First-principles data

Cd4Te3S in P-43m
functional: DFT-PBE
hole mass (harmonic mean over directions): 0.136 m_e

ilmenite potassium metaantimonate
functional: DFT-PBEsol
remark: doubtful
hole mass (harmonic mean over directions): 3.771 m_e

K5Ca2P3 in I4/mmm
functional: DFT-PBE
hole mass (harmonic mean over directions): 0.646 m_e
shear modulus (Hill average): 14.00 GPa
Young's modulus (Hill average): 34.72 GPa
elastic constant C11: 43.23 GPa
elastic constant C12: 17.18 GPa
elastic constant C13: 10.68 GPa

BaSrTe4O12 in Amm2
functional: DFT-r2SCAN
hole mass (harmonic mean over directions): 2.163 m_e
highest zone-centre vibration of the computed cell: 813.2 cm⁻¹

Na5LiCl4Br2 in C2
functional: DFT-PBEsol
remark: doubtful
hole mass (harmonic mean over directions): 1.618 m_e

BiSbSeTe₂ in Cm, no. 8
functional: DFT-PBE
hole mass (harmonic mean over directions): 0.304 m_e

Al8P4Sb3As in R3m
functional: DFT-PBEsol
hole mass (harmonic mean over directions): 0.233 m_e
energy of mixing from Al2PAs and Al2PSb in the R3m structure: 8.111 meV/atom

AlGa₂In₂P₅ in Cm, no. 8
functional: DFT-PBEsol
hole mass (harmonic mean over directions): 0.216 m_e

SrBaF₄ in R-3m, no. 166
functional: DFT (LDA)
remark: doubtful
hole mass (harmonic mean over directions): 4.553 m_e

Ge₂SSe in P2₁/m, no. 11
functional: rev-vdW-DF2
hole mass (harmonic mean over directions): 0.466 m_e

Sr2H2BrCl in P4mm
functional: DFT-PBE
hole mass (harmonic mean over directions): 0.864 m_e
highest zone-centre vibration of the computed cell: 962.1 cm⁻¹
energy of mixing from SrHBr and SrHCl in the P4/nmm structure: 4.899 meV/atom

WSeTe in P6₃mc, no. 186, nanosheet, 2 layers
functional: r2SCAN+D3(BJ)
remark: doubtful
hole mass (harmonic mean over directions): 0.522 m_e

Sc3InO6 in Pc
functional: DFT-PBEsol
remark: doubtful
hole mass (harmonic mean over directions): 1.394 m_e

Sn₂Cs₂Cl₃Br₃ in Amm2, no. 38
functional: DFT-PBE
hole mass (harmonic mean over directions): 0.165 m_e

Mg₈S₆TeSe in Pm, no. 6
functional: DFT-PBE
remark: doubtful
hole mass (harmonic mean over directions): 0.692 m_e

Sb₂Se₃ (antimony(III) selenide) in Pnma, no. 62, nanosheet, 2 layers
functional: DFT (LDA)
hole mass (harmonic mean over directions): 0.685 m_e